Crystal & Case & Functional & Fluorine–aluminum bond length to the surface before the kick [Å] & pre-kick Bader charge of the kicked F [e] & avg. Bader charge (bonded Al neighbors, pre-kick) [e] \\
\hline
fluorinated α-Al2O3(0001), with 5.1 terminal F and 5.1 bridging F per nm² & recoil ejection of F from the surface, kick along the outward normal to the F atom, which has 1 F-Al bond to the surface and is outermost, 1.37 nm² cell at 0 K & r²SCAN & 1.63 & -0.83 & 2.50 \\